r²SCANh run on orthorhombic SbAsTe3 [#62], P on the As site (P_As), sublattice concentration 1/8 finished: calculated maximum bandgap in the neighbourhood of the Fermi energy = 0.760 eV, calculated energy gap between occupied and unoccupied states = 0.760 eV
hybrid DFT (HSE06) run on ScAu2AgGa2 [P-3m1] finished: calculated band gap = 0.00 eV
DFT-PBEsol run on Mg2In4Ga [P1], Zn substituting for In (site 8 of 8), 1 in 16 finished: electronic density of states near the Fermi level (within about 0.4 eV) = 0.410 states/eV per atom
DFT (r2SCAN) run on Ti6Pb2O [P-3m1], (10-10) surface, 20.6 Å film finished: surface energy per unit area = 1.33 J/m^2
SCAN+rVV10 run on hexagonal YRh3Sn2 [#183], Bi on the Sn site (Bi_Sn), sublattice concentration 1/12 finished: electronic density of states near the Fermi level (within about 0.4 eV) = 0.305 states/eV per atom
DFT (r2SCAN) run on tetragonal ScZr12Al3 [#123], neutral missing Zr atom (v_Zr) (site 5 of 5), pure-element reservoirs, 32-atom supercell finished: formation energy = 2.37 eV
DFT (r2SCAN) run on orthorhombic ordered InCl0.25I0.75 [#65], neutral I on the Cl site (I_Cl), calculated in a cell of 32 atoms (remark: doubtful: the cell's symmetry or starting geometry may have kept it from a lower structure) finished: calculated maximum bandgap in the neighbourhood of the Fermi energy = 1.189 eV, calculated energy gap between occupied and unoccupied states = 1.189 eV
r²SCAN+SOC run on orthorhombic Ti2PdSiGe [#26] finished: formation energy per atom = -0.72 eV atom⁻¹
DFT (r2SCAN) run on orthorhombic Fe4Co3Ni [#47], neutral Co on the Ni site (Co_Ni), calculated in a cell of 32 atoms finished: electronic density of states near the Fermi level (within about 0.4 eV) = 0.610 states/eV per atom, spin polarization ratio near the Fermi energy = -55.88 %, total spin magnetic moment of the cell = 74.41 Bohr magnetons, maximum atom-resolved spin moment = 3.119 Bohr magnetons
DFT-PBEsol run on rhombohedral Pt6In8Si [#148] finished: C33 = 200.5 GPa, C44 = 56.16 GPa, VRH Poisson's ratio = 0.345, isotropic aggregate VP = 3.961 km/s, polycrystalline transverse sound velocity = 1.928 km/s, Debye temperature derived from elastic moduli = 240.8 K
DFT (r2SCAN) run on Ca2MnO4 [Cmce], neutral O vacancy (6-fold site), 28-atom cell (remark: not the ground state) finished: calculated maximum bandgap in the neighbourhood of the Fermi energy = 0.438 eV, calculated energy gap between occupied and unoccupied states = 0.000 eV
hybrid DFT (HSE06) run on SrNiCuZn [R3m], Cd substituting for Zn, 1 in 8 finished: electronic density of states near the Fermi level (within about 0.4 eV) = 0.378 states/eV per atom
hybrid DFT (HSE06) run on (110) tetragonal ordered MgS0.5Te0.5 surface [#122], t_film = 8.6 Å finished: calculated band gap = 3.45 eV
hybrid DFT (HSE06) run on (010) monoclinic FePt3Ga surface [#15], t_film = 21.7 Å finished: electronic density of states near the Fermi level (within about 0.2 eV) = 0.337 states/eV per atom, spin polarization ratio near the Fermi energy = -18.95 %, maximum atom-resolved spin moment = 3.680 Bohr magnetons
PET-OMAD-S (machine-learned potential) run on Pb4Sn4Te5Se3 [Cm] (remark: doubtful: it includes the strain energy of another functional's geometry) finished: energy relative to the composition-weighted average of PbSnSe2 and PbSnTe2 in their P21/m forms = 40.53 meV/atom
DFT-PBEsol run on tetragonal MnNbO4 [#119] finished: B0 = 158 GPa